First-principles data

crystal  symmetry  case  functional  remark  result
Ca2Ag7  Cmcm  r2SCAN structure, axes b < a < c  HSE06  -  a-axis ρ₀λ figure of merit in the constant-mean-free-path approximation 17.0 ×10⁻¹⁶ Ω m²; ρ₀λ product along b (constant mean free path approximation) 17.5 ×10⁻¹⁶ Ω m²; product of bulk resistivity and electron mean free path for current along c, with constant mean free path 14.3 ×10⁻¹⁶ Ω m²; product of bulk resistivity and electron mean free path ρ0λ (constant λ, conductivity averaged over directions) 16.1 ×10⁻¹⁶ Ω m²
amorphous SiO2 surface bearing 4.1 OH groups per nm²  -  SiCl4 adsorbed, 1.45 nm² supercell, gas pressure 10 Pa  transition-state theory on optB88-vdW//r2SCAN+rVV10  not checked against measurements; one patch of a glass that a learned potential made; the reference surface relaxed to a lower form; the slab has a lower form  log₁₀ of the equilibrium fractional surface coverage of the undissociated molecule at 250 °C, reactions excluded -5.0
layered hexagonal (held flat) Al0.67Sc0.33N with B on 4.17% of the cation sites  -  stress-free, one quasi-random Al30Sc16B2N48 cell  HSE06 on r2SCAN+rVV10 geometries  not checked against measurements  ΔE relative to wurtzite 111.2 meV per formula unit
gas-phase reaction Si(CH3)3(N(CH3)2) + SiCl(OSiH3)3 → SiCl(CH3)3 + Si(OSiH3)3(N(CH3)2)  -  second reactant: a molecular model of a chloride; surface modeled: silica  PW6B95-D3(BJ)//ωB97X-D3(BJ)  not checked against measurements  heat of reaction ΔH at 298 K -31.8 kJ/mol
reaction HfF(NH2)⁺(g) → Hf(NH2)(g) + F⁺(g)  -  -  ωB97M-V//ωB97X-D3(BJ)  not checked against measurements  dissociation energy at 0 K 17.27 eV
CuCl(OH)⁻(g) → CuCl⁻(g) + OH(g)  -  -  ωB97M-V//ωB97X-D3(BJ)  not checked against measurements; the double hybrid and the other functionals disagree  dissociation energy at 0 K 4.51 eV
4H-SiC  P63mc  F on C's site next to a vacancy of Si, in its lowest form at each charge  DD-r2SCAN  not checked against measurements  algebraically smallest eigenvalue of Pij, the elastic dipole tensor, in the +1 charge state with EF at the valence-band edge (positive if the crystal expands) 1.7 eV; intermediate principal value of the elastic dipole tensor (positive = expansive) for charge state +1, Fermi level at the VBM 3.1 eV; highest principal component of the elastic dipole tensor, P_max (charge state +1, Fermi level at the valence band maximum, positive for expansion of the host) 8.2 eV
reaction Co(tmeda)* → Co(CH3N(CH3)CH2CHN(CH3)CH3)* + H* on Si-terminated CoSi2(111)  -  tmeda: tetramethylethylenediamine  r2SCAN+rVV10//rev-vdW-DF2  the same calculation in rev-vdW-DF2 missed its lab check; the barrier may be too low, as DFT didn't follow the whole path  activation energy from the adsorbed reactant 0.86 eV
wurtzite GaN containing 16.7 at.% lutetium relative to total cations  -  (0001) film, biaxial strain ε = +1%, one Ga40Lu8N48 quasirandom cell, no domain walls  r2SCAN+rVV10  this method missed its lab check  d33,f along the film normal 5.37 pm/V
the reaction dmap* → CH3N(CH3)CH2C(CH3)O* + H* on Cu(111)  -  dmap: 1-dimethylamino-2-propoxide  optB88-vdW//rev-vdW-DF2  not checked against measurements  reaction energy with each species adsorbed separately 0.74 eV
amorphous In-Ga-Zn oxide (In:Ga:Zn = 5:1:3)  -  O atom (bonded to 2 In and 1 Ga; 2.89 Å from the defect) at an O vacancy holding one H (charge +1; as H on metal; the missing O was bonded to 3 In and 1 Zn; nearest metals In at 2.0 Å, In at 2.2 Å, Zn at 2.2 Å, In at 2.7 Å and In at 3.5 Å)  HSE06 on r2SCAN geometries  such values missed their lab check; a learned potential made the glass  electric quadrupole coupling constant C_Q of the O-17 nucleus 5.43 MHz
amorphous Ga-Zn oxide (Ga:Zn = 1:5)  -  Zn atom (bonded to 4 O at 1.92 to 1.99 Å), defect-free, quenched sample 1  r2SCAN with semicore states  such values missed their lab check; a learned potential made the glass  C_Q(⁶⁷Zn) 15.7 MHz
fluorosilicate glass (SiOF) with 7% F (modelled as Si36F8O68)  -  one H2O molecule  transition-state theory on r2SCAN+rVV10  not checked against measurements; the glass is a bond-switching model; may hold only below about 10^4 Pa; uncertain by an order of magnitude or more; a real film may be far more permeable; in some cells one of the path's saddles is unconfirmed, so the barrier may be too low  log10 of the permeation coefficient in mol/(m·s·Pa) (low-pressure limit, 25 °C, median of 5 cells) -14.8
amorphous indium gallium zinc oxide with an atomic ratio of In:Ga:Zn = 1:1:2  -  O atom (bonded to 1 In and 3 Zn; to 1 In and 2 Zn without the defect; 2.76 Å from the defect) at interstitial H (charge -1; as a hydroxyl; nearest metals Zn at 2.4 Å, Zn at 2.4 Å, Zn at 2.5 Å, Ga at 2.8 Å and In at 3.0 Å)  HSE06 on r2SCAN geometries  such values missed their lab check; a learned potential made the glass; it may ionize in a larger cell; metals trap two of the electrons, and in HSE06 such forms are almost never as stable as charge +1  electric quadrupole coupling constant C_Q of the O-17 nucleus 4.19 MHz
the reaction Cu(P(CH3)3)(Cp)* + H* → Cu(P(CH3)3)* + CpH* on Al-terminated θ-CuAl2(001)  -  -  optB88-vdW//rev-vdW-DF2  the same calculation in rev-vdW-DF2 missed its lab check; only an estimate, as no saddle converged  energy barrier measured from the isolated adsorbed reactants 0.26 eV
adsorbate-free Rh(111)  -  P atom (bonded to 3 H, and to Rh of the surface) of intact adsorbed PH3, θ = 1.01 nm⁻²  PBEsol ΔSCF on r2SCAN+rVV10 geometries  not checked against measurements; at best metastable, as a reacted form is lower  ΔBE(P 2p3/2) vs. P bonded to 3 H in gas-phase PH3, after adding the work function Φ of the adsorbate-free surface -1.16 eV